Computed values

According to r2SCAN with semicore states, an O atom (bonded to 2 Ga at 1.77 to 1.80 Å) in reduced-density amorphous InGaZnO4 (ρ = 5.24 g cm⁻³) (defect-free, quenched sample 5) (remark: such values missed their lab check; a learned potential made the glass) has a quadrupole coupling C_Q of ¹⁷O of 5.06 MHz.